{"formula": "α-Al2O3", "sg": "R-3c", "case": "C on O's site next to Zn on Al's site, charge -1, spin 1, about C1 symmetry, nucleus: O with 3 Al at 1.81 to 1.97 Å and 1 Zn at 2.16 Å, 2.64 Å from the atom with the most spin", "xc": "HSE06", "integrated p spin density inside the atomic PAW sphere [electrons]": 0.059}